Simulation summary

compound & method & result \\
\hline
GaH insertion step at the H$_3$Si–OH bond & OrbMol (a learned potential, on PBE0 structures) & binding energy of the complex 7.70 kJ/mol; insertion barrier 75.77 kJ/mol; reaction energy -46.20 kJ/mol \\
SiHF insertion step at the H$_3$Si–OH bond & OrbMol (a learned potential, on PBE0 structures) & binding energy of the complex 54.75 kJ/mol; insertion barrier -11.05 kJ/mol; reaction energy -197.70 kJ/mol \\
SiF$_2$ insertion step at the Cl$_3$Si–PH$_2$ bond & HSE06 (Psi4) & binding energy of the complex 9.96 kJ/mol; insertion barrier 66.06 kJ/mol; reaction energy -125.26 kJ/mol \\
SiHF insertion step at the H$_3$Si–NH$_2$ bond & CCSD(T) at the basis limit & binding energy of the complex 76.58 kJ/mol; insertion barrier -19.36 kJ/mol; reaction energy -211.27 kJ/mol \\
SiF$_2$ insertion step at the H$_3$Ge–OSiH$_3$ bond & CCSD(T) (PySCF, basis: jun-cc-pV(T+d)Z, spin orbit: False, threshold: 0.0002) & binding energy of the complex 40.10 kJ/mol; insertion barrier -4.43 kJ/mol; reaction energy -241.52 kJ/mol \\
insertion reaction Al(CH$_3$) + ClH$_2$Si–Br → ClH$_2$Si–Al(CH$_3$)–Br & MP2 (PySCF) & binding energy of the complex 10.85 kJ/mol; insertion barrier 14.69 kJ/mol; reaction energy -188.99 kJ/mol \\
insertion reaction Al(SiH$_3$) + H$_3$Si–Cl → H$_3$Si–Al(SiH$_3$)–Cl & CCSD(T) at the basis limit & binding energy of the complex 15.49 kJ/mol; insertion barrier 23.68 kJ/mol; reaction energy -196.93 kJ/mol \\
insertion reaction GeH(CH$_3$) + H$_3$Sn–Cl → H$_3$Sn–GeH(CH$_3$)–Cl & ωB97M-V (Psi4) & binding energy of the complex 36.99 kJ/mol; reaction energy -166.02 kJ/mol \\
Ga(CH$_3$) insertion step at the H$_3$Si–PH$_2$ bond & CCSD(T) (PySCF, jul-cc-pV(D+d)Z) & binding energy of the complex 7.73 kJ/mol; reaction energy -89.91 kJ/mol \\
AlH insertion step at the H$_3$Si–OCH$_3$ bond & ωB97M-V (PySCF) & binding energy of the complex 53.61 kJ/mol; insertion barrier -3.63 kJ/mol; reaction energy -155.21 kJ/mol \\
the insertion of Al(NH2) into H3Si-SH & CCSD(T) at the basis limit & binding energy of the complex 10.00 kJ/mol; insertion barrier 60.36 kJ/mol; reaction energy -154.47 kJ/mol \\
the insertion of SnHF into H3Si-F & CCSD(T) at the basis limit & binding energy of the complex 34.82 kJ/mol; insertion barrier 103.57 kJ/mol; reaction energy 13.63 kJ/mol \\
the insertion of GeHF into H3Si-NH2 & CCSD(T) at the basis limit & binding energy of the complex 72.75 kJ/mol; insertion barrier 39.15 kJ/mol; reaction energy -85.71 kJ/mol \\
Al(NH$_2$) insertion step at the H$_3$Si–OCH$_3$ bond & OrbMol (a learned potential, on PBE0 structures) & binding energy of the complex 11.15 kJ/mol; insertion barrier 36.63 kJ/mol; reaction energy -130.66 kJ/mol \\
the insertion of SiHCl into H3Si-F & CCSD(T) at the basis limit & binding energy of the complex 17.74 kJ/mol; insertion barrier 28.15 kJ/mol; reaction energy -191.21 kJ/mol \\
insertion reaction SnH(CH$_3$) + H$_3$Sn–Cl → H$_3$Sn–SnH(CH$_3$)–Cl & ωB97M-V (Psi4) & binding energy of the complex 41.33 kJ/mol; insertion barrier -13.69 kJ/mol; reaction energy -139.55 kJ/mol \\
AlH insertion step at the H$_3$Si–NH$_2$ bond & ωB97M-V (PySCF, def2-TZVPD) & binding energy of the complex 41.56 kJ/mol; insertion barrier 32.61 kJ/mol; reaction energy -159.56 kJ/mol \\
P(OH) insertion step at the H$_3$Si–NH$_2$ bond & OrbMol (a learned potential, on PBE0 structures) & binding energy of the complex 65.86 kJ/mol; insertion barrier -61.47 kJ/mol; reaction energy -202.89 kJ/mol \\
the insertion of Al(SiH3) into H3Si-OH & r2SCAN (Psi4) & binding energy of the complex 51.02 kJ/mol; insertion barrier -27.96 kJ/mol; reaction energy -198.30 kJ/mol \\
insertion reaction GaH + H$_3$Ge–Cl → H$_3$Ge–GaH–Cl & CCSD(T) at the basis limit & binding energy of the complex 19.84 kJ/mol; insertion barrier 41.56 kJ/mol; reaction energy -154.03 kJ/mol \\
Al(CH$_3$) insertion step at the H$_3$Si–PH$_2$ bond & CCSD(T) at the basis limit & binding energy of the complex 11.58 kJ/mol; insertion barrier 50.76 kJ/mol; reaction energy -140.92 kJ/mol \\
SiHCl insertion step at the H$_3$SiH$_2$Si–OH bond & CCSD(T) at the basis limit & binding energy of the complex 62.31 kJ/mol; insertion barrier -27.68 kJ/mol; reaction energy -212.60 kJ/mol \\
the insertion of AlCl into H3Si-OH & CCSD(T) (PySCF, jul-cc-pV(D+d)Z) & binding energy of the complex 29.36 kJ/mol; insertion barrier 47.76 kJ/mol; reaction energy -116.16 kJ/mol \\
AlF insertion step at the H$_3$Sn–PH$_2$ bond & CCSD(T) at the basis limit & binding energy of the complex 10.94 kJ/mol; insertion barrier 68.65 kJ/mol; reaction energy -103.26 kJ/mol \\